Simulation summary

1. amorphous SiO2 with 4.1 Si-CH3 per nm², one impact of a neutral 25 eV Xe atom, incident along the normal, aimed at a point 0.1 Å from the highest Si atom, on a line that passes 1.28 Å from H 1.7 Å above the top and 1.40 Å from C 0.8 Å above the top, slab at 0 K, at the moment of the greatest force on the projectile: r²SCAN (remark: not checked against measurements; one trajectory, not a mean; a learned potential made the glass) potential energy (relative to the slab at rest and the projectile far away) 10.35 eV